crystal; space group; functional; cell volume per atom [Å³ per atom]
ScSe3; Cmcm, orthorhombic; r2SCAN+D3(BJ); 20.9